DFT results

r²SCAN gives Ba3SrMg3 in Cmmm, No. 65 an E_form of -0.01 eV per atom.

r²SCAN gives Ca2ScIr7P3 in Cm, No. 8 an E_form of -0.87 eV per atom.

r²SCAN predicts that ScPdAg in Cmcm has an E_form of -0.60 eV per atom.

r2SCAN+rVV10 predicts that Na4Tb3YSe8 in R-3m, No. 166 has an E_form of -2.00 eV per atom.